Simulation summary

According to r2SCAN+rVV10, La2Ag4MgIn in #123 has a N(E) within ~0.2 eV of EF of 0.681 states/eV per atom.

At the HSE06 level, LaLuIn2O6 in #155 (keeping the LaBiIn2O6 lattice) shows a calculated direct band gap of 4.024 eV.

At the PBE+D4+SOC level, Se in C2/m (remark: doubtful: it includes the strain energy of another functional's geometry) shows a ΔE relative to P3121 of 96.98 meV/atom.

According to AM05, AgAl in R-3m has a mean atomic volume of 16.2 Å^3/atom.